| crystal | system | method | remark | Ru 3d5/2 binding energy shift relative to the substrate peak [eV] |
|---|---|---|---|---|
| bare RuAl(110) | surface Ru atom (bonded to 6 Al and 4 Ru, and to 2 C of the adsorbate; 0.2 Å above the adsorbate-free surface's top heavy atom) beside intact adsorbed Mo(CO)6, coverage 1.00 per nm² | RPBE ΔSCF on r²SCAN+rVV10 geometries | its lab check passed, but had no case like this; at best metastable, as a reacted form is lower | 0.49 |